At the r²SCAN level, an O atom (neighbours Ga at 1.92 Å (which has 5 O), In at 2.05 Å (5 O), In at 2.12 Å (6 O)) in amorphous phase of In-Ga-Zn-O with 2:2:1 cation stoichiometry (no defects, quench #4) (remark: not checked against measurements; a learned potential made the glass) shows an initial-state O 1s binding-energy shift (relative to its element's mean in the defect-free film) of -0.49 eV.

According to transition-state theory on r²SCAN+rVV10, the reaction [CH3O3S]* + Ru(tmm)(CO)3 → [CH3O3S]Ru(tmm)(CO)2* + CO (Ru(tmm)(CO)3 = tricarbonyl(trimethylenemethane)ruthenium) at a full inhibitor layer of methanesulfonic acid (bound by MeSO3H + OH* → CH3SO3* + H2O; 3.4 per nm²) on amorphous SiO₂ with 4.1 OH/nm² (lateral cell area 1.45 nm², under 10 Pa of gas) (remark: not checked against measurements; from a constrained structure, not a true saddle; one patch of a glass that a learned potential made; the slab has a lower form; with estimated vibrations) has a log10 of the net rate per site in s⁻¹, ignoring competing reactions (150 °C) of -23.0, a log10 of the net rate per site in s⁻¹, ignoring competing reactions (250 °C) of -18.9 and a log10 of the net rate per site in s⁻¹, ignoring competing reactions (350 °C) of -16.1.

According to transition-state theory on rev-vdW-DF2//r²SCAN+rVV10 (no better than guessing on published processes), the initial uptake of bis(ethylcyclopentadienyl)ruthenium after the inhibitor benzotriazole (100 Pa; a layer with a one-molecule gap in each cell wherever it stays) on pristine Cu(111) against a methylated amorphous SiO₂ model of SiOCH bearing 2.8 Si-CH₃ and 1.4 OH groups per nm² (p_precursor = 10 Pa) (remark: this method missed its lab check on sticking probabilities; first steps on ideal surfaces, not a film's selectivity; one patch of a glass that a learned potential made; the slab may have a lower form; this approach missed its lab check on selectivity; uptake on Cu(111) may be too high; uptake on SiOCH may be too high) has a log10 of the uptake rate on Cu(111) over that on SiOCH (250 °C) of -7.0 and a log10 of the uptake rate on Cu(111) over that on SiOCH (350 °C) of -6.4.

At the RPBE level, Co on Cu's site next to a vacancy of Cu in Cu (Fm-3m) (in the lowest form on its migration path) (remark: a rival form or path lies close; the same calculation in PBEsol missed its lab check) shows a lowest principal value of the elastic dipole (positive if it expands the crystal) of -3.8 eV, a middle principal value of the elastic dipole (positive if it expands the crystal) of -3.8 eV and a highest principal value of the elastic dipole (positive if it expands the crystal) of -3.7 eV.

At the r²SCAN level, cubic CoSi₂ (Fm3̄m) (C1 (fluorite) structure, pulled along [100] with a hydrostatic tensile preload held at 2 GPa, other stresses relaxed, stress and strain net of the preload) (remark: run without spin, though a magnetic state lies lower at the highest stress) shows a distance between the Si-Si neighbours that the load stretches most (at 0% tensile strain) of 2.666 Å, a distance between the Si-Si neighbours that the load stretches most (at 1% tensile strain) of 2.692 Å, a distance between the Si-Si neighbours that the load stretches most (at 2.5% tensile strain) of 2.732 Å, a distance between the Si-Si neighbours that the load stretches most (at 5% tensile strain) of 2.799 Å, a distance between the Si-Si neighbours that the load stretches most (at 7.5% tensile strain) of 2.865 Å and a distance between the Si-Si neighbours that the load stretches most (at 10% tensile strain) of 2.932 Å.

According to r²SCAN on r²SCAN+rVV10 geometries, a free-standing (112) slab of tetragonal (P42/nmc) HfO₂ with 8 cation layers (orientation given for a 3.6 × 3.6 × 5.2 Å bulk cell, each surface carrying 4 adsorbed H₂O per 36 Å²) (remark: not checked against measurements; it may have no barrier to the lower form; some molecules are loosely bound and turn easily; sensitive to the arrangement of H; only metastable) has a magnitude of the difference between its faces' vacuum levels of 0.00 eV.

According to PBE0-D3(BJ) on r²SCAN+rVV10 geometries, the reaction Al-N + NH3 → Al-NH2 + H-N of one molecule with one Al-N bond in amorphous-phase AlN (one Al–N bond (2.06 Å, chosen for a low saddle-point energy), Al under attack 5-fold coordinated by N, leaving N 4-fold by Al at 99°, 116° and 137° to the bond) (remark: barely checked against measurements; a learned potential made the glass; other bonds change too; probably about 0.2 eV too low, to judge by coupled cluster on molecules; the search is unsure in glasses with a metal) has a transition-state energy (relative to the free gas and the empty glass) of 0.35 eV.

According to rev-vdW-DF2, CHCCHCCH(ads) → CHCCH(ads) + CHC(ads) on Mo(110) (remark: this method missed its lab check; the barrier may be too low, as DFT didn't follow the whole path) has an activation barrier from the adsorbed reactant of 1.06 eV.